With DFT (LDA), we obtain for AlGaO3 (R3c) (remark: doubtful: it includes the strain energy of another functional's geometry) a formation energy from the elements of -2.83 eV/atom. Calculations on MnCoB4 (Pmm2) with DFT-PBEsol yield a formation energy from the elements of -0.31 eV/atom. Calculations on a nanosheet of ordered W0.5Mo0.5Te2 with DFT-PBE yield a formation energy from the elements of -0.14 eV/atom. Calculations on ZrTiSi2 (Pmc21) with PET-MAD-S 1.6 (machine-learned potential) yield a formation energy from the elements of -0.86 eV/atom. Calculations on defect pyrochlore CsW2O6 with DFT-PBEsol yield a formation energy from the elements of -2.24 eV/atom. With r2SCAN+D3(BJ), we obtain for Al4Ga2NP2As3 (Cm) (remark: doubtful: it includes the strain energy of another functional's geometry) a formation energy from the elements of -0.54 eV/atom. Calculations on BiSb3STe2Se3 (Cm) with MACE-MPA-0 (machine-learned potential) (remark: doubtful: it includes the strain energy of another functional's geometry) yield a formation energy from the elements of -0.16 eV/atom. Calculations on ZnO (F-43m) with AM05 (remark: doubtful: it includes the strain energy of another functional's geometry) yield a formation energy from the elements of -1.37 eV/atom. Measurements on ZnO (zincite, P63mc) find a formation enthalpy of -348.3 kJ/mol (298 K).